Simulation summary

HfCl4 adsorbed on bare amorphous HfO2 (1.19 nm² cell) was studied in r2SCAN+rVV10 (remark: one patch of a glass that a learned potential made; the adsorbed molecule has a nearly broken bond), where its change in the surface-normal dipole moment per cell on adsorption, positive if its positive end is on the vacuum side equals -0.71 e Å, its zero-point energy (ZPE) contribution to the adsorption energy equals 0.02 eV and its harmonic-limit adsorption entropy at 250 °C, 1 bar equals -179 J/(mol K).
(cyclopentadienyl)tris(dimethylamido)hafnium adsorbed on methylated amorphous SiO$_{2}$ with 2.8 Si-CH$_{3}$/nm² and 1.4 OH/nm² (model of SiOCH) (1.45 nm² cell) was studied in r2SCAN+rVV10 (remark: one patch of a glass that a learned potential made; the slab may have a lower form), where its change in the surface-normal dipole moment per cell on adsorption, positive if its positive end is on the vacuum side equals 0.46 e Å, its zero-point energy (ZPE) contribution to the adsorption energy equals 0.04 eV and its harmonic-limit adsorption entropy at 250 °C, 1 bar equals -225 J/(mol K).
Isopropoxodimethylaluminium adsorbed on clean (110) surface of molybdenum (1.12 nm² cell) was studied in r2SCAN+rVV10, where its change in the surface-normal dipole moment per cell on adsorption, positive if its positive end is on the vacuum side equals 0.47 e Å, its Δφ on adsorption equals -0.78 eV, its zero-point energy (ZPE) contribution to the adsorption energy equals -0.01 eV and its harmonic-limit adsorption entropy at 250 °C, 1 bar equals -231 J/(mol K).
Within r2SCAN+rVV10, TiI4 adsorbed on bare TiN(100) surface (1.16 nm² cell) is found to have a change in the surface-normal dipole moment per cell on adsorption, positive if its positive end is on the vacuum side of -1.04 e Å, a Δφ on adsorption of 1.58 eV, a zero-point energy (ZPE) contribution to the adsorption energy of 0.02 eV and a harmonic-limit adsorption entropy at 250 °C, 1 bar of -203 J/(mol K).
1,2-ethanedithiol adsorbed on amorphous Si$_{3}$N$_{4}$ surface with 4.3 NH$_{2}$ nm⁻² and 4.3 NH nm⁻² (1.16 nm² cell) was studied in r2SCAN+rVV10 (remark: one patch of a glass that a learned potential made; the slab has a lower form), where its change in the surface-normal dipole moment per cell on adsorption, positive if its positive end is on the vacuum side equals -0.33 e Å, its zero-point energy (ZPE) contribution to the adsorption energy equals 0.03 eV and its harmonic-limit adsorption entropy at 250 °C, 1 bar equals -159 J/(mol K).
Diethyl disulfide adsorbed on clean (110) surface of tungsten (1.13 nm² cell) was studied in r2SCAN+rVV10 (remark: a lower, reacted state exists), where its change in the surface-normal dipole moment per cell on adsorption, positive if its positive end is on the vacuum side equals 0.43 e Å, its Δφ on adsorption equals -0.68 eV, its zero-point energy (ZPE) contribution to the adsorption energy equals -0.05 eV and its harmonic-limit adsorption entropy at 250 °C, 1 bar equals -184 J/(mol K).
Within r2SCAN+rVV10, butanoic acid adsorbed on amorphous Al2O3 with 7.2 OH per nm² (1.11 nm² cell) (remark: one patch of a glass that a learned potential made; the slab has a lower form) is found to have a change in the surface-normal dipole moment per cell on adsorption, positive if its positive end is on the vacuum side of 0.38 e Å, a zero-point energy (ZPE) contribution to the adsorption energy of 0.02 eV and a harmonic-limit adsorption entropy at 250 °C, 1 bar of -204 J/(mol K).
Within r2SCAN+rVV10, (tert-butyl)phosphine adsorbed on Si(110):H with one Si–H bond per top-layer atom (1.25 nm² cell) is found to have a change in the surface-normal dipole moment per cell on adsorption, positive if its positive end is on the vacuum side of 0.23 e Å, a zero-point energy (ZPE) contribution to the adsorption energy of 0.01 eV and a harmonic-limit adsorption entropy at 250 °C, 1 bar of -148 J/(mol K).
Tetrakis(dimethylamido)zirconium adsorbed on clean (0001) surface of ruthenium (1.01 nm² cell) was studied in r2SCAN+rVV10 (remark: crowded by its periodic images), where its change in the surface-normal dipole moment per cell on adsorption, positive if its positive end is on the vacuum side equals 1.05 e Å, its Δφ on adsorption equals -1.92 eV, its zero-point energy (ZPE) contribution to the adsorption energy equals 0.03 eV and its harmonic-limit adsorption entropy at 250 °C, 1 bar equals -304 J/(mol K).